First-principles data

PBE+D3(BJ) predicts that ordered MoS0.75SeTe0.25 (#156) has a lattice constant a of 3.255 Å, a lattice parameter c of 25.16 Å, a density ρ of 6.644 g/cm^3, a mean nearest-neighbor separation of 2.483 Å and a mean nearest-neighbour (NN) distance of molybdenum for a coordination number of 6 of 2.506 Å.
PBEsol+D3(BJ) gives SnGeS2Se2 (P3m1) (1 + 1 superlattice) an elastic stiffness c44 of 14.65 GPa and a ν_VRH of 0.289.
rev-vdW-DF2 gives a sheet of ZrTe2 (two layers, parallel, Te over Zr) a DOS near E_F (about ±0.2 eV) of 0.316 states/eV per atom.
MACE-MPA-0+D3(BJ) (machine-learned potential) predicts that WSeS (P-6m2) (4 + 4 superlattice) has a volume per atom of 19.1 A^3/atom.
r²SCAN predicts that a sheet of HfSeTe (remark: doubtful) has a vacuum work function of 4.77 eV.
r2SCAN+rVV10 predicts that InGaPAs (Pmm2) (3 + 3 superlattice) has a volume per atom of 23.9 A^3/atom.
PBE+D3(BJ) predicts that BeBrCl (#55) (1 + 1 superlattice) has a mean nearest-neighbour (NN) distance of chlorine for a coordination number of 2 of 2.027 Å.
PET-OMat-S (machine-learned potential) predicts that antiperovskite Mn3GaC (Pm-3m) has a ΔH_f of -0.18 eV per atom.
PBEsol predicts that niobium vanadium oxide (NbVO4) (#65) (1 + 1 superlattice) has a mean nearest-neighbour (NN) distance of niobium for a coordination number of 6 of 2.001 Å.
rigid-ion Morse (force field) predicts that BaO6SnSrTi (#123) (2 + 2 superlattice) has a VRH shear modulus G of 92.78 GPa, a VRH Young's modulus of 233.0 GPa, an elastic stiffness c11 of 256.9 GPa, an elastic stiffness c12 of 107.7 GPa, an elastic stiffness c13 of 109.7 GPa and an elastic stiffness c33 of 263.7 GPa.
PBE+D3(BJ) predicts that an isolated sheet of SeTeTi (two layers, parallel, Se over Te) has a DOS near E_F (about ±0.2 eV) of 0.436 states/eV per atom and an interlayer binding energy E_b of the two sheets of 0.357 J/m².
PBE predicts that ordered RuPtGe0.5Si1.5 (#6) has a calculated E_gap of 0.00 eV.
revPBE+D3(BJ) gives GeMgNa2O4 (#12) (remark: doubtful) a hole effective mass m_h* harmonically averaged over directions of 1.165 m_0.
PBE+D3(BJ) gives NbS2Se2W (#6) (1 + 1 superlattice) a mean nearest-neighbour (NN) distance of tungsten for a coordination number of 6 of 2.484 Å and a mean nearest-neighbour (NN) distance of niobium for a coordination number of 6 of 2.514 Å.
PBEsol+D3(BJ) gives ordered SrMg0.5Zn0.5F4 (#123) (1 + 1 superlattice) a conduction-band effective mass of 0.57 m_0.
PBE gives cadmium manganese nickel sulfide (Cd2MnNiS4) (#156) (1 + 1 superlattice) a volume per atom of 22.4 A^3/atom.
PBEsol predicts that intermetallic LiMg (#187) (3 + 3 superlattice) (remark: doubtful) has a volume per atom of 21.4 A^3/atom.
r²SCAN gives ordered Si0.5Ge0.5O2 (#51) (2 + 2 superlattice) a mean nearest-neighbour (NN) distance of germanium for a coordination number of 4 of 1.710 Å.
PBEsol gives HfNbSi8TiV (#8) (1 + 1 superlattice) a volume per atom of 14.3 A^3/atom.
LDA predicts that HfZrTi2Ge4 (Pmm2) (2 + 2 superlattice) has a calculated E_gap of 0.00 eV.
PBEsol gives hafnium nitride (Hf2N) (#136) a calculated E_gap of 0.00 eV.
GW (G0W0@PBE) gives HCaOCl (P63mc) a calculated E_gap of 7.86 eV.
PBE+D3(BJ) predicts that an isolated sheet of hafnium selenide (HfSe2) (two layers, turned 180°, Se over Se) has a VBM depth below vacuum of 6.12 eV.
LDA predicts that CdHg2STe2 (P3m1) has a volume per atom of 30.3 A^3/atom.